Crystal	Theory	Reaction enthalpy ΔH at T = 298 K [eV]
reaction 1/2 [RuCl2(CO)3]2(g) + 1/2 Si2H6(g) → Ru(s) + SiCl2(g) + 3 CO(g) + 3/2 H2(g)	CCSD(T) with measured sublimation enthalpies	1.99
the reaction 2 AlH3(N(CH3)3)(g) + MoO2Cl2(g) → Mo(s) + 2 AlCl(g) + N(CH3)3(g) + HCN(g) + 2 CO(g) + 7 H2(g)	CCSD(T) with measured sublimation enthalpies	4.77